Simulation summary

formula	space group	functional	density of states within about 0.4 eV of the Fermi level [states/eV per atom]
SnSi<sub>3</sub>C<sub>2</sub>Ge<sub>2</sub>	P3m1	GFN1-xTB (tight binding)	0.115